DFT-PBEsol gives aluminum-site tin (Sn(Al)) (site 4 of 4) in TiTaAl4 (Amm2) (1/24 substitution) a substitution energy of 0.92 eV. DFT-PBEsol predicts that a neutral sulfur-site vacancy (V(S)) (site 3 of 3) in ordered CdS0.75Se0.25 (P3m1) (32-atom host supercell) has a mean outward shift of the defect site's first shell of neighbours of -0.236 Å and a largest shift of a host atom of 0.752 Å. SevenNet-0 (machine-learned potential) predicts that ordered CrSe0.5Te0.5 (P4mm) (remark: doubtful: it includes the strain energy of another functional's geometry) has a formation energy of -0.22 eV/atom. PET-MAD-S 1.6 (machine-learned potential) predicts that ordered Ga0.5Al0.5N (11-20) (P3m1) (4.8 Å thick film) has a surface energy of 2.25 J/m2.